According to r²SCAN, La3Ga4Si2 [C2/m, monoclinic] has a field gradient Vzz (Si) of -2.11 ×10²¹ V/m² and a field gradient's asymmetry (Si) of 0.23.
According to r²SCAN, Ba2ScO3Cl [P4/nmm, tetragonal] has a field gradient Vzz (Sc) of 4.40 ×10²¹ V/m², a field gradient's asymmetry (Sc) of 0.00, a quadrupole coupling size (Sc) of 23.4 MHz, a highest NQR line (Sc) of 5.01 MHz, a field gradient Vzz (Cl) of 1.44 ×10²¹ V/m² and a field gradient's asymmetry (Cl) of 0.00.
At the r2SCAN+U level, Sr2FeSbO6 [I4/m] shows a field gradient Vzz (Sb) of 0.82 ×10²¹ V/m², a field gradient's asymmetry (Sb) of 0.00, a quadrupole coupling size (Sb) of 10.8 MHz and a highest NQR line (Sb) of 3.23 MHz.
At the r2SCAN+rVV10 level, NaPbBi [Cmc21] shows a field gradient Vzz (Bi) of 18.7 ×10²¹ V/m², a field gradient's asymmetry (Bi) of 0.12, a quadrupole coupling size (Bi) of 191 MHz and a highest NQR line (Bi) of 31.8 MHz.
At the r²SCAN level, SrRhPtSi2 [I-4m2, tetragonal] shows a field gradient Vzz (Si) of 1.40 ×10²¹ V/m² and a field gradient's asymmetry (Si) of 0.55.
According to r2SCAN+rVV10, Ba2ZnSbSe5 [Cmc21, orthorhombic] has a field gradient Vzz (Zn) of 6.29 ×10²¹ V/m², a field gradient's asymmetry (Zn) of 0.37, a quadrupole coupling size (Zn) of 18.5 MHz, a highest NQR line (Zn) of 5.42 MHz, a field gradient Vzz (Sb) of -8.03 ×10²¹ V/m² and a field gradient's asymmetry (Sb) of 0.41.
According to r²SCAN, MnRh4Ge2 [R-3m] has a field gradient Vzz (Mn) of 0.16 ×10²¹ V/m², a field gradient's asymmetry (Mn) of 0.00, a quadrupole coupling size (Mn) of 1.29 MHz, a highest NQR line (Mn) of 0.388 MHz, a field gradient Vzz (Ge) of 0.97 ×10²¹ V/m² and a field gradient's asymmetry (Ge) of 0.00.
At the r²SCAN level, MgIn4SnS8 [R3m, rhombohedral] shows a field gradient Vzz (Mg) of -0.03 ×10²¹ V/m², a field gradient Vzz (Sn) of -1.87 ×10²¹ V/m² and a field gradient's asymmetry (Sn) of 0.00.